According to DFT-HSE06, a C dangling bond (backed by three Si, a C adatom on the hollow site) near the interface of SiO2 on the polar faces of 4H-SiC (model 3) (0.5 Å into the amorphous SiO2 from interface 1, the Si face, (0001), of 4H-SiC against SiO2, total charge 0, reaction: C• + H2 → C-H + H) (remark: one path at one site in one model; the products have a lower arrangement; this method missed its lab check) has a relative energy of the final state (zero: separated neutral dangling bond and H<sub>2</sub> gas molecule) of 0.06 eV.